First-principles data

- atomic P adsorbed on Al-terminated Al3Ta(110): rev-vdW-DF2 minimum bond length from adsorbed-species phosphorus to surface aluminum 2.29 Å, minimum bond length from adsorbed-species phosphorus to surface tantalum 2.76 Å